DFT results

r2SCAN+U+rVV10 gives TlMnCl3 (space group Pnma) a rigidity modulus of 13.3 GPa, an elastic modulus (E) of 34.8 GPa, a Poisson ratio (ν) of 0.31, a density of 4.93 g/cm^3, a bulk modulus under hydrostatic loading of 30.2 GPa and a universal anisotropy index A^U of 0.58. As measured, TlMnCl3 (phase not stated) has a density of 4.76 g/cm³ (immersion in toluene). DFT-r2SCAN predicts that α-NiS (space group P63/mmc) has a rigidity modulus of 51.2 GPa, an elastic modulus (E) of 133 GPa, a Poisson ratio (ν) of 0.30, a density of 5.37 g/cm^3, a bulk modulus under hydrostatic loading of 113 GPa and a universal anisotropy index A^U of 0.10. Experiment gives it a density of 5.5 g/cm³ (NiAs type) and a bulk modulus of 156 GPa (NiAs type, diamond-anvil powder XRD). DFT-r2SCAN predicts that ZrY4Si3 (space group No. 162) has a rigidity modulus of 56.3 GPa, an elastic modulus (E) of 137 GPa, a Poisson ratio (ν) of 0.22, a density of 4.70 g/cm^3, a bulk modulus under hydrostatic loading of 80.5 GPa and a universal anisotropy index A^U of 0.06. DFT-r2SCAN predicts that ZrHfAs2S2 (space group No. 44) has a rigidity modulus of 72.4 GPa, an elastic modulus (E) of 178 GPa, a Poisson ratio (ν) of 0.23, a density of 7.00 g/cm^3, a bulk modulus under hydrostatic loading of 109 GPa and a universal anisotropy index A^U of 0.45. r2SCAN+U predicts that V3ZnO7 (space group No. 62) has a rigidity modulus of 38.0 GPa, an elastic modulus (E) of 98.5 GPa, a Poisson ratio (ν) of 0.30, a density of 4.09 g/cm^3, a bulk modulus under hydrostatic loading of 76.5 GPa and a universal anisotropy index A^U of 1.8. DFT-r2SCAN predicts that Ir2AuS4 (space group No. 227) has a rigidity modulus of 32.0 GPa, an elastic modulus (E) of 88.6 GPa, a Poisson ratio (ν) of 0.39, a density of 9.23 g/cm^3, a bulk modulus under hydrostatic loading of 129 GPa and a universal anisotropy index A^U of 0.10. DFT-r2SCAN gives Fe3Ni (space group Cmmm) a rigidity modulus of 52.5 GPa, an elastic modulus (E) of 144 GPa, a Poisson ratio (ν) of 0.37, a density of 8.18 g/cm^3, a bulk modulus under hydrostatic loading of 178 GPa and a universal anisotropy index A^U of 12. DFT-r2SCAN gives CaMg2N2 (space group P-3m1) a rigidity modulus of 82.2 GPa, an elastic modulus (E) of 198 GPa, a Poisson ratio (ν) of 0.20, a density of 2.97 g/cm^3, a bulk modulus under hydrostatic loading of 110 GPa and a universal anisotropy index A^U of 0.61. DFT-r2SCAN gives Tl2Cd2TeO6 (space group C2/m) a rigidity modulus of 25.5 GPa, an elastic modulus (E) of 68.7 GPa, a Poisson ratio (ν) of 0.35, a density of 7.80 g/cm^3, a bulk modulus under hydrostatic loading of 71.4 GPa and a universal anisotropy index A^U of 1.8. DFT-r2SCAN predicts that IrNi2Co (space group No. 10) has a rigidity modulus of 121 GPa, an elastic modulus (E) of 312 GPa, a Poisson ratio (ν) of 0.29, a density of 13 g/cm^3, a bulk modulus under hydrostatic loading of 245 GPa and a universal anisotropy index A^U of 0.74. DFT-r2SCAN gives Sn2Ga3CoY3 (space group No. 189) a rigidity modulus of 43.3 GPa, an elastic modulus (E) of 108 GPa, a Poisson ratio (ν) of 0.25, a density of 6.63 g/cm^3, a bulk modulus under hydrostatic loading of 70.1 GPa and a universal anisotropy index A^U of 0.92. r2SCAN+rVV10 gives Mg2BaSb2 (space group No. 139) a rigidity modulus of 18.9 GPa, an elastic modulus (E) of 48.6 GPa, a Poisson ratio (ν) of 0.29, a density of 4.68 g/cm^3, a bulk modulus under hydrostatic loading of 38.0 GPa and a universal anisotropy index A^U of 1.1. In experiments on Mg2BaSb2 (Al2CaSi2 type, P-3m1), the density is 4.47 g/cm³ (X-ray density). r2SCAN+rVV10 predicts that PbRb4Br6 (space group No. 167) has a rigidity modulus of 8.6 GPa, an elastic modulus (E) of 21.8 GPa, a Poisson ratio (ν) of 0.27, a density of 4.15 g/cm^3, a bulk modulus under hydrostatic loading of 15.5 GPa and a universal anisotropy index A^U of 0.27. DFT-r2SCAN predicts that Sn4Ag2Ca3 (space group No. 12) has a rigidity modulus of 23.8 GPa, an elastic modulus (E) of 61.6 GPa, a Poisson ratio (ν) of 0.29, a density of 5.65 g/cm^3, a bulk modulus under hydrostatic loading of 49.3 GPa and a universal anisotropy index A^U of 1.2. DFT-r2SCAN gives Ga2PdNi2 (space group No. 127) a rigidity modulus of 53.1 GPa, an elastic modulus (E) of 144 GPa, a Poisson ratio (ν) of 0.36, a density of 9.40 g/cm^3, a bulk modulus under hydrostatic loading of 168 GPa and a universal anisotropy index A^U of 0.30. r2SCAN+U predicts that SrMn3O6 (space group Cc) has a rigidity modulus of 49.3 GPa, an elastic modulus (E) of 128 GPa, a Poisson ratio (ν) of 0.30, a density of 4.74 g/cm^3, a bulk modulus under hydrostatic loading of 95.8 GPa and a universal anisotropy index A^U of 1.3. DFT-r2SCAN gives Al9Ru2Y3 (space group No. 71) a rigidity modulus of 72.6 GPa, an elastic modulus (E) of 177 GPa, a Poisson ratio (ν) of 0.22, a density of 4.63 g/cm^3, a bulk modulus under hydrostatic loading of 104 GPa and a universal anisotropy index A^U of 0.15. DFT-r2SCAN gives ZnHfO3 (space group R-3c) a rigidity modulus of 89.6 GPa, an elastic modulus (E) of 234 GPa, a Poisson ratio (ν) of 0.31, a density of 8.21 g/cm^3, a bulk modulus under hydrostatic loading of 197 GPa and a universal anisotropy index A^U of 0.23. DFT-r2SCAN gives BiLa2NF (space group No. 119) a rigidity modulus of 28.1 GPa, an elastic modulus (E) of 73.0 GPa, a Poisson ratio (ν) of 0.30, a density of 7.19 g/cm^3, a bulk modulus under hydrostatic loading of 59.7 GPa and a universal anisotropy index A^U of 0.32. DFT-r2SCAN gives Rh3Zn2In2 (space group C2/m) a rigidity modulus of 47.9 GPa, an elastic modulus (E) of 127 GPa, a Poisson ratio (ν) of 0.32, a density of 9.94 g/cm^3, a bulk modulus under hydrostatic loading of 101 GPa and a universal anisotropy index A^U of 1.6. r2SCAN+rVV10 gives Sn5Se6 (space group No. 12) a rigidity modulus of 21.7 GPa, an elastic modulus (E) of 56.2 GPa, a Poisson ratio (ν) of 0.29, a density of 5.96 g/cm^3, a bulk modulus under hydrostatic loading of 45.4 GPa and a universal anisotropy index A^U of 1.7. DFT-r2SCAN predicts that Sn8PdSr2 (space group No. 123) has a rigidity modulus of 23.7 GPa, an elastic modulus (E) of 61.7 GPa, a Poisson ratio (ν) of 0.30, a density of 6.91 g/cm^3, a bulk modulus under hydrostatic loading of 51.6 GPa and a universal anisotropy index A^U of 0.06. DFT-r2SCAN predicts that SnZrHf (space group No. 189) has a rigidity modulus of 57.7 GPa, an elastic modulus (E) of 149 GPa, a Poisson ratio (ν) of 0.29, a density of 9.52 g/cm^3, a bulk modulus under hydrostatic loading of 117 GPa and a universal anisotropy index A^U of 0.35. r2SCAN+rVV10 predicts that C16H16 (space group P-4n2) has a rigidity modulus of 4.0 GPa, an elastic modulus (E) of 10.9 GPa, a Poisson ratio (ν) of 0.37, a density of 1.32 g/cm^3, a bulk modulus under hydrostatic loading of 13.7 GPa and a universal anisotropy index A^U of 14. DFT-r2SCAN predicts that Al4YCa (space group No. 216) has a rigidity modulus of 55.9 GPa, an elastic modulus (E) of 133 GPa, a Poisson ratio (ν) of 0.19, a density of 3.18 g/cm^3, a bulk modulus under hydrostatic loading of 72.7 GPa and a universal anisotropy index A^U of 0.02. r2SCAN+rVV10 predicts that Bi4ZnMgCa2 (space group No. 119) has a rigidity modulus of 25.7 GPa, an elastic modulus (E) of 63.6 GPa, a Poisson ratio (ν) of 0.24, a density of 7.39 g/cm^3, a bulk modulus under hydrostatic loading of 37.9 GPa and a universal anisotropy index A^U of 0.41. r2SCAN+U+rVV10 predicts that MoCl3 (space group No. 163) has a rigidity modulus of 11.3 GPa, an elastic modulus (E) of 28.4 GPa, a Poisson ratio (ν) of 0.25, a density of 3.46 g/cm^3, a bulk modulus under hydrostatic loading of 18.0 GPa and a universal anisotropy index A^U of 1.6. As measured, MoCl3 (monoclinic) has a density of 3.74 g/cm³ (298 K). DFT-r2SCAN gives ZnRhZr6 (space group No. 148) a rigidity modulus of 33.3 GPa, an elastic modulus (E) of 90.3 GPa, a Poisson ratio (ν) of 0.36, a density of 7.25 g/cm^3, a bulk modulus under hydrostatic loading of 103 GPa and a universal anisotropy index A^U of 1.6. r2SCAN+U gives TiFe2Ca3O8 (space group No. 4) a rigidity modulus of 69.5 GPa, an elastic modulus (E) of 181 GPa, a Poisson ratio (ν) of 0.30, a density of 4.02 g/cm^3, a bulk modulus under hydrostatic loading of 152 GPa and a universal anisotropy index A^U of 0.07. DFT-r2SCAN gives Zn4Y3Si2 (space group No. 12) a rigidity modulus of 54.9 GPa, an elastic modulus (E) of 135 GPa, a Poisson ratio (ν) of 0.23, a density of 5.51 g/cm^3, a bulk modulus under hydrostatic loading of 80.3 GPa and a universal anisotropy index A^U of 0.82. r2SCAN+rVV10 predicts that SnLa4AsTe2 (space group No. 10) has a rigidity modulus of 33.4 GPa, an elastic modulus (E) of 84.3 GPa, a Poisson ratio (ν) of 0.26, a density of 6.27 g/cm^3, a bulk modulus under hydrostatic loading of 59.0 GPa and a universal anisotropy index A^U of 1.7. DFT-r2SCAN predicts that Co4Mn3Ge (space group No. 139) has a rigidity modulus of 116 GPa, an elastic modulus (E) of 293 GPa, a Poisson ratio (ν) of 0.26, a density of 8.55 g/cm^3, a bulk modulus under hydrostatic loading of 206 GPa and a universal anisotropy index A^U of 0.61.